1. Si dangling bond (backed by three Si) with added H near the interface of nitrided SiO2 on Si(001), 1.4 Å into the Si from interface 1: HSE06 hybrid DFT (remark: one site in one model; a lower structure may be missing; this method missed its lab check) binding energy (positive = bound) relative to interstitial H located 8.6 Å into the Si, with the Fermi level at the Si valence band maximum 2.07 eV, energy released on capture of an interstitial H atom from 8.6 Å inside the Si with the Fermi level midway between the VBM and CBM of Si 2.63 eV, binding energy relative to interstitial H at a depth of 8.6 Å in the Si (positive if bound) with the Fermi level at the Si conduction band minimum 2.22 eV